Computed values

| crystal | space group | system | functional | remark | ionization energy [eV] |
|---|---|---|---|---|---|
| SnPtSe4 | C2/m | sheet, 2 layers | PBE+D3(BJ) | - | 5.34 |
| TiSeTe | - | freestanding sheet | r²SCAN | doubtful | 5.64 |
| tetragonal NaGaTe2(101) slab | I4/mcm | 15.5 Å film | HSE06@PBE | - | 5.25 |
| rhombohedral potassium metaantimonate(11-20) slab | R-3 | 5.5 Å film | PBEsol | - | 5.85 |
| monoclinic HZO(010) slab | P21/m | 5.4 Å film | PBE | - | 5.91 |
| Al5InSe4S2 | - | freestanding sheet | r²SCAN | doubtful | 5.86 |
| InGaAsP | P3m1 | (11-20) surface, 4.1 Å film | PBE | - | 5.54 |
| phosphorus | - | substitutional antimony dopant (Sb_P) in a sheet, under +0.8% of biaxial strain in its plane, 6.25% Sb | HSE06 | doubtful | 5.29 |